When cubic CdSe(110) on tetragonal GeO2(110) is calculated with r2SCAN+rVV10, the work of separation is 0.92 J/m², the shortest distance across is 2.24 Å and the interface dipole is -1.04 eV.
We ran HSE06 + spin-orbit coupling on AlAs0.5625Sb0.4375/In0.5Ga0.5As on InP(110) and found that its electron barrier from the first layer into the second is -0.825 eV, its hole barrier from the first layer into the second is -0.096 eV, its computed first layer's gap is 1.565 eV and its computed second layer's gap is 0.644 eV.
We ran r2SCAN with hybrid band edges on amorphous B0.9Al0.1O1.5 on top of GaN (remark: a learned potential made the glass) and found that its hole barrier is 2.291 eV.
When the amorphous ZrO2/crystalline Zr3MoC4 interface, with 4.5 interfacial O atoms per nm² is calculated with DFT-r2SCAN (remark: a learned potential made the glass), the work function of the parted electrode is 4.910 eV.
We ran r2SCAN+rVV10 with HSE06 band edges on monolayer SnSe on TiN(110) (remark: the sheet didn't stay whole; this method failed a lab check: a barrier's change between two contacts, against spectra) and found that its electron barrier is 0.714 eV and its hole barrier is 0.832 eV.
When I4/mmm WSi2(001) on Fd-3m Lu2Ti2O7(100) is calculated with r2SCAN+rVV10, the shortest distance across is 1.64 Å and the interface dipole is -0.68 eV.
We ran r2SCAN+rVV10 with HSE06 band edges on ML GaSe in contact with NbC(100) (remark: this method failed a lab check: a barrier's change between two contacts, against spectra) and found that its electron barrier is 0.386 eV and its hole barrier is 2.602 eV.
When tetragonal Ti5Si4(100) on zinc-blende AlSb(110) is calculated with r2SCAN+rVV10, the shortest distance across is 2.50 Å and the interface dipole is -0.85 eV.
We ran a dielectric-dependent hybrid + spin-orbit coupling on the junction between NaNb0.75Ta0.25O3 and SrTiO3 grown on NaNb0.75Ta0.25O3(001) and found that its hole barrier from the first layer into the second is -0.490 eV, its computed first layer's gap is 3.685 eV and its computed second layer's gap is 3.484 eV.
When Pm-3m TmMg(100) on P42/nmc ZrO2(001) is calculated with r2SCAN+rVV10, the shortest distance across is 2.23 Å and the interface dipole is -0.80 eV.
When Be(0001) on MoB2(01−12) (rhombohedral MoB2 structure) is calculated with r2SCAN+rVV10, the work of separation is 3.09 J/m², the work of adhesion (at most twice the metal's surface energy) is 3.09 J/m², the contact angle is 57 degrees and the spacing is 1.64 Å.
When 1:2 ordered perovskite Ba3MgNb2O9(0001) on trigonal MgAl2C2(0001) is calculated with r2SCAN+rVV10, the work of separation is 1.08 J/m², the shortest distance across is 2.02 Å and the interface dipole is -2.87 eV.
We ran DFT-HSE06 on a tetragonal Si3Ge(112) [diamond structure (110)]/tetragonal CuAlSe2(110) stack (remark: not checked against measurements) and found that its valence offset (film less substrate) is 0.87 eV and its conduction offset (film less substrate) is -0.59 eV.
We ran r2SCAN+rVV10 on Ag(001)/LaAlO3(10−14) (remark: this method failed a lab check: a work of adhesion's change between two substrates) and found that its work of separation is 0.83 J/m², its work of adhesion (at most twice the metal's surface energy) is 0.83 J/m² and its contact angle is 111 degrees.
When P63/mmc Hf(0001) on P-1 Mg2V2O7(001) is calculated with r2SCAN+rVV10 with HSE06 band edges (remark: this method failed a lab check: a barrier's change between two metals on one substrate), the electron barrier is 0.34 eV and the hole barrier is 3.88 eV.
We ran r2SCAN+rVV10 with HSE06 band edges on a C15 HfMo2(100) contact on scheelite-type SrZnF4(001) (remark: this method failed a lab check: a barrier's change between two metals on one substrate) and found that its electron barrier is 0.40 eV and its hole barrier is 7.26 eV.
When L12 HfIr3(110) on orthorhombic ScAlN2(110) [wurtzite (10-10)] is calculated with r2SCAN+rVV10, the shortest distance across is 2.02 Å and the interface dipole is 1.64 eV.
When rhombohedral RbLuSe2(0001) on orthorhombic BaPdS2(010) is calculated with r2SCAN+rVV10, the work of separation is 0.58 J/m², the shortest distance across is 3.12 Å and the interface dipole is -1.81 eV.
We ran r2SCAN with HSE06 band edges on the Sc/diamond(110) interface (remark: this method failed its lab check) and found that its electron barrier is 4.30 eV and its hole barrier is 1.00 eV.
We ran HSE06 + spin-orbit coupling on the junction between CdSe and In0.75Ga0.25P0.375Sb0.625 grown on GaSb(110) and found that its hole barrier from the first layer into the second is -1.267 eV and its computed first layer's gap is 1.389 eV.
We ran r2SCAN+rVV10 on P4/mmm BaNb4O6(001) on P-3m1 Co2AlSi2(01-11) and found that its work of separation is 1.27 J/m², its shortest distance across is 2.12 Å and its contact potential is -1.87 eV.
When tetragonal GeO2(110) on tetragonal CdSiAs2(101) is calculated with r2SCAN+rVV10, the work of separation is 0.69 J/m², the shortest distance across is 2.29 Å and the interface dipole is 0.99 eV.
When Al substituting for Si at the Si(110)/SiO2 interface (abrupt model) (0.8×10¹⁴ per cm²) is calculated with DFT-r2SCAN (remark: an idealized interface; this method failed its lab check), the segregation energy (from the interior of Si) is -0.71 eV.
When Au(111)/baddeleyite-structured ZrO2(111) is calculated with r2SCAN+rVV10 (remark: this method failed a lab check: a work of adhesion's change between two substrates), the work of separation is 0.66 J/m², the work of adhesion (at most twice the metal's surface energy) is 0.66 J/m² and the contact angle is 117 degrees.
When cubic RbAu(110) on orthorhombic ZnGeN2(010) is calculated with r2SCAN+rVV10, the work of separation is 0.89 J/m², the shortest distance across is 2.22 Å and the interface dipole is -2.68 eV.
We ran r2SCAN with HSE06 band edges on the ScRh3/Ge(001) interface (remark: this method failed its lab check) and found that its electron barrier is 0.50 eV and its hole barrier is 0.15 eV.
When cubic Cs2TeBr6(111) on monoclinic BiO2(111) is calculated with r2SCAN+rVV10, the work of separation is 0.36 J/m², the shortest distance across is 3.06 Å and the interface dipole is -1.01 eV.
We ran r2SCAN+rVV10 on Pnnm RuAs2(010) on F-43m SiGe(110) and found that its work of separation is 2.26 J/m², its shortest distance across is 2.42 Å and its interface dipole is -0.18 eV.
We ran r2SCAN+rVV10 on rhombohedral TlBiS2(0001) on rhombohedral RbHoSe2(0001) and found that its work of separation is 0.94 J/m², its shortest distance across is 3.26 Å and its interface dipole is 3.35 eV.
When a SiO2(101) [P41212]/rhombohedral CaPtF6(01-12) stack is calculated with r2SCAN+rVV10 with HSE06 band edges, the valence offset (film less substrate) is -0.08 eV and the conduction offset (film less substrate) is 2.83 eV.
When rhombohedral Sr3P2O8(0001) on hexagonal ZnO(10-10) is calculated with r2SCAN+rVV10, the work of separation is 0.97 J/m², the shortest distance across is 2.06 Å and the interface dipole is -2.06 eV.
We ran r2SCAN+rVV10 on cubic Ir(111) on cubic Fe(111) and found that its work of separation is 4.70 J/m², its shortest distance across is 2.41 Å and its contact potential is 1.80 eV.